formula & system & functional & remark & result \\
\hline
AlH$_{2}$(CH$_{2}$CHCH$_{2}$) adsorbed on RhAl(110) exposing both Al and Rh atoms & - & RPBE//rev-vdW-DF2 & the same calculation in rev-vdW-DF2 missed its lab check on binding energies & ΔG of adsorption at 200 °C and a pressure of 10 Pa, harmonic adsorbate model -1.20 eV; ΔG of adsorption at 300 °C and a pressure of 10 Pa, harmonic adsorbate model -0.95 eV; ΔG of adsorption at 400 °C and a pressure of 10 Pa, harmonic adsorbate model -0.71 eV \\
a-HfO$_{2}$/a-SiO$_{2}$ between TiN(001) electrodes with 1.7 extra O atoms per nm² & Si atom (bonded to 3 O at 1.60 to 1.61 Å and 1 F at 1.63 Å; bonded to the added F; 3.6 Å into the amorphous SiO2 from the electrode's outer plane) at F on O's site (2.1 Å into the amorphous SiO2 from the electrode's outer plane) in a stack & LAK ΔSCF on r2SCAN geometries & atoms' shifts narrowly missed their lab check; one small model of the interface; the oxide's binding energies are probably too high & Fermi-level-referenced Si 2p binding energy (calibrated with one measured line) 104.57 eV \\
single gas-phase pair of neutral F and Re atoms & lowest electronic state identified & scalar-relativistic r2SCAN & - & HOMO energy at 0.5 Å -3.96 eV; HOMO energy at 0.6 Å -3.43 eV; HOMO energy at 0.7 Å -3.84 eV; HOMO energy at 0.8 Å -4.15 eV; HOMO energy at 0.9 Å -4.46 eV; HOMO energy at 1 Å -4.73 eV \\
t-phase Hf$_{0.5}$Zr$_{0.5}$O$_{2}$ (P42/nmc) with 6.25% Ga (cation-site basis) and 1.56% compensating O vacancies (O-site basis) & lattice-matched to the polar phase's (111) plane under +2% biaxial strain, own minimum-energy orientation, cation disorder from a single Hf$_{15}$Zr$_{15}$Ga$_{2}$O$_{63}$ SQS & r2SCAN+rVV10 & the tetragonal cell is distorted, and is tetragonal only on average & cell volume normalised by the number of cation sites 33.70 Å^3; in-plane film stress, averaged over the two in-plane directions (tensile > 0) 2.3 GPa \\